DFT results

Crystal & Symmetry & Case & Theory & Remark & Result & experiment \\
\hline
ordered Ni$_{2}$Ge$_{0.5}$Si$_{0.5}$ & P4mm & V$_\text{Ni}^{×}$ (5-fold site), 24-site supercell, all Δμ = 0 relative to the elemental phases & TM & doubtful: it includes the strain energy of another functional's geometry & defect formation energy 1.3 eV & - \\
SrPd$_{2}$Ga$_{3}$ & P6/mmm & Zr$_\text{Sr}$, 16.7% Zr substitution & r2SCAN & - & density of states within about 0.4 eV of the Fermi level 0.440 states/eV per atom & - \\
K2MnH6 & #225 & Bi-for-Mn substitution (Bi_Mn), site fraction 1/4 & r2SCAN & doubtful: the run may have ended in a false, metastable or unconverged electronic or spin state & net spin moment of the cell 8 μB & - \\
Mg$_{11}$YCu & C2/m & - & HSE06 & - & energy of formation 0.0 eV/atom & - \\
MoW3Si4Ge4 & Immm & - & r2SCAN & - & mean distance from W to its 10 nearest neighbours 2.662 Å & - \\
CsCr5Se8 & C2/m & neutral Cr vacancy (site 3 of 3), 28-atom cell, from the pure elements & r2SCAN & - & defect formation energy 3.4 eV & - \\
LiScPdSn & F-43m & Ga substituting for Sn, 1 in 8 & HSE06 & - & calculated widest gap near the Fermi level 0.531 eV; calculated gap between filled and empty levels 0.000 eV & - \\
TiMo2 & Fd-3m & Mn substituting for Mo, 1 in 16 & LDA & - & density of states within about 0.4 eV of the Fermi level 0.764 states/eV per atom & - \\
CsV$_{2}$S$_{2}$O & P4/mmm & Fe$_\text{V}$, on 1 of 8 sublattice sites & PBEsol & - & density of states within about 0.4 eV of the Fermi level 0.430 states/eV per atom; spin polarisation near the Fermi level -24.13 %; net spin moment of the cell 0.865 μB; largest spin moment on one atom 2.845 μB & - \\
Ba2NiGe & R3m & neutral Ge vacancy, 28-atom cell, from the pure elements & PET-OMat-S (machine-learned potential) & - & defect formation energy 1.7 eV & - \\
Ba$_{3}$As$_{2}$S$_{8}$ & P$\bar{3}$m1 & - & r2SCAN & - & mean electron mass 0.41 m_e & - \\
Sc$_{4}$IrCu$_{2}$Al & R$\bar{3}$m & (10$\bar{1}$0) facet, 5.3 Å thick film & HISS & doubtful: it includes the strain energy of another functional's geometry & surface energy 1.7 J/m2 & - \\
Ru$_{5}$Ir$_{4}$ & I4/mmm & (100) facet, 12.1 Å thick film & r2SCAN & - & surface energy 3.2 J/m2 & - \\
Tl$_{2}$CdGeSe$_{4}$ & I$\bar{4}$2m & (001) facet, 16.7 Å thick film & r2SCAN & - & surface energy 0.8 J/m2 & - \\
LaIr4Ge6 & - & (001) film, about 9 Å thick (on the ordered crystal's own axes), with Si for the outermost Ge & r2SCAN & doubtful & work function 5.0 eV & - \\
CsCeCuS3 & Cmcm & Rb substituting for Cs, 25% Rb & HSE06 & - & lattice constant a 4.041 Å; lattice constant b 15.23 Å; lattice constant c 10.37 Å; mean distance from the doped site to its 13 nearest neighbours 3.775 Å; change in volume per atom -1.190 % & - \\
Cr$_{3}$Au$_{5}$ & Cmmm & - & r²SCAN+rVV10 & not the ground state & net moment 1.6 μB/atom & - \\
Bi$_{5}$SbTe$_{9}$ & P3m1 & - & PBEsol+D3(BJ) & - & calculated widest gap near the Fermi level 0.312 eV; calculated gap between filled and empty levels 0.312 eV & - \\
Ca2Au2Mg3ZnGa2 & C2 & - & r²SCAN+SOC & - & density of states within about 0.4 eV of the Fermi level 0.375 states/eV per atom & - \\
SrPdTe & I4$_{1}$md & (110) facet, 4.7 Å thick film & PBEsol & - & calculated smallest direct gap 0.517 eV & - \\
Ca$_{3}$HfPd$_{4}$ & P4/mmm & C$_\text{i}^{×}$, calculated in a cell of 32 atoms & LAK & - & density of states within about 0.4 eV of the Fermi level 0.451 states/eV per atom & - \\
corundum-type indium sulphide & - & (11$\bar{2}$0) facet, 13.1 Å thick film & r2SCAN & - & surface energy 0.6 J/m2 & - \\
BaLaPd2Sb2 & P-3m1 & (11-20) surface, 4.6 Å film & WC & - & work function 3.9 eV & - \\
tungstic oxide & P2$_{1}$2$_{1}$2$_{1}$ & - & PBEsol & doubtful & calculated widest gap near the Fermi level 1.501 eV; calculated gap between filled and empty levels 1.501 eV & WO3 (P21/c): band gap = 2.7 eV (n-type) \\